Calculations on YKSiS4 (space group P21) with r²SCAN yield a calculated band gap of 3.2 eV.

Calculations on FeVP (space group F-43m) with PBE yield a density of 6.01 g/cm³, an energy above competing phases of 118 meV/atom and a cohesive energy of 5.31 eV/atom.

Calculations on Li14P2O3N6 (space group P-3) with r2SCAN+rVV10 yield a formation energy of -1.3 eV/atom.

With r²SCAN, we obtain for Al2LiB4 (space group Immm) a volume of 9 Å³/atom.

With G0W0@r2SCAN, before the exciton, we obtain for H3AsO3 (space group R-3) a calculated band gap by G0W0, before the exciton of 7.01 eV.

Calculations on NaLiO2 (space group P63/mmc) with r²SCAN yield a calculated band gap of 2.3 eV.

With a learned potential, harmonic, on a structure that the potential relaxed and DFT didn't, we obtain for K2Ga2As2O7 (space group P-3m1) a lowest optical phonon at Γ (negative if imaginary) by a learned potential of 48 cm⁻¹, a highest phonon at Γ without the LO shift by a learned potential of 983 cm⁻¹, a lowest phonon among the waves that double the cell (negative if imaginary) by a learned potential of 27 cm⁻¹, a most imaginary phonon (negative, or 0 if there is none) by a learned potential of 0 cm⁻¹, a top of the phonon spectrum by a learned potential of 1007 cm⁻¹ and a mean phonon frequency by a learned potential of 336 cm⁻¹.

Calculations on WBiLaO6 (space group Pc) with HSE06 yield a calculated least direct gap of 3.50 eV.